Calculated properties

| formula | symmetry | case | theory | result |
|---|---|---|---|---|
| Ga3AlPAs3 | Pmm2 | +0.75% uniaxial strain along [010] | PBEsol | energy relative to the unstrained cell 0.444 meV/atom; uniaxial stress, positive in tension 0.857 GPa |
| V2Sn | I4/mmm | (100) plane strained biaxially by +2% | LDA | lowest optical phonon at the zone centre (negative if imaginary) 163.7 cm⁻¹ |
| Ti2SiO6 | C2 | - | evGW0@PBEsol | calculated band gap 7.3 eV |
| LuSc3O6 | R-3 | - | r²SCAN | lowest optical phonon at the zone centre (negative if imaginary) 118.9 cm⁻¹; mean lattice thermal conductivity at 300 K 8.586 W/(m K); lattice thermal conductivity across the c axis at 300 K 9.644 W/(m K); lattice thermal conductivity along the c axis at 300 K 6.468 W/(m K); mean lattice thermal conductivity at 300 K with a single isotope of each element 8.588 W/(m K) |
| Na3HgF6 | R3 | - | HSE06 | volume 15 Å³ per atom |
| AuAlSe2 | P42/m | - | RS-DDH | calculated band gap 4.0 eV |
| ordered Sn0.8Ge0.2Se0.2Te0.8 | R3m | - | PBEsol | lowest optical phonon at the zone centre (negative if imaginary) 24.06 cm⁻¹ |
| Pb2TeBr2 | R-3m | - | rVV10 | volume 36 Å³ per atom |